* AlEt3 adsorbed on β-Si3N4(0001) with 6.0 NH2 and 6.0 NH per nm², non-dissociative adsorption, θ = 0.67 nm⁻²: r2SCAN+rVV10 length of the shortest adsorbate-to-surface Al-N bond 2.02 Å, largest Al-C bond length change upon adsorption 0.038 Å
* AlMe2Cl adsorbed on TiN(111), with a full layer of NH in the places of the next N, non-dissociative adsorption, θ = 1.08 nm⁻²: rev-vdW-DF2 (remark: an idealized termination; a bond of the surface opens) length of the shortest adsorbate-to-surface Al-N bond 1.94 Å